We ran HSEsol on SiGe (space group Pmm2) and found that its calculated Eg^dir is 1.112 eV.